{"compound": "Na₃V₆N₁₁", "space_group": "P4bm", "system": "at 10 GPa", "method": "HSEsol", "calculated band gap [eV]": 0.36}
{"compound": "NbC", "space_group": "F-43m", "method": "r2SCAN meta-GGA", "calculated band gap [eV]": 0.00, "lab value": "NbC (NaCl type, Fm-3m): band gap 0 eV (a metal, no gap)"}
{"compound": "GaS", "space_group": "P6̄m2", "system": "on the lattice of GaSe", "method": "PBE+D3(BJ)", "calculated band gap [eV]": 0.84, "lab value": "unstrained GaS (phase not stated): band gap 2.5 eV (indirect, bulk)"}
{"compound": "HfSSe", "space_group": "P3m1", "method": "B3LYP", "calculated band gap [eV]": 1.89}